Calculated properties

With PBEsol, we obtain for AgMn4O8 [R-3m, No. 166] (uniaxially strained by +2.4% along [11-20], zero transverse strain) a maximum local spin moment of 2.635 μB, a total energy per atom referenced to zero strain of 4.998 meV atom⁻¹ and a stress along the uniaxial loading direction (positive for tension) of 5.884 GPa.

With MACE-MPA-0 (machine-learned potential), we obtain for Ni2AuSn [Pm-3m, No. 221] an E_f of -0.1 eV per atom.

Calculations on GeSi7 [R3m] (+3% uniaxial strain along [0001]) with Tersoff (force field) yield a mean atomic volume of 21 A^3/atom.

With LDA, we obtain for cubic perovskite silver tantalate (+1.5% equibiaxial strain in (001)) a CBM effective mass of 0.33 m₀.